First-principles data

With HSE06, we obtain for Ni on Ga's site in wurtzite GaN (P63mc) (charge -1, spin 1, about C1 symmetry, nucleus: Ga with 4 N at 1.90 to 1.96 Å, 3.15 Å from the atom with the most spin) a quadrupole coupling eQVzz/h of ⁶⁹Ga of -12.2 MHz, a field-gradient asymmetry η of 0.22, a net spin on the atom (in its Voronoi cell) of 0.004 electrons, a net s spin on the atom (in its PAW sphere) of 0.001 electrons, a net p spin on the atom (in its PAW sphere) of 0.002 electrons and a net d spin on the atom (in its PAW sphere) of 0.001 electrons.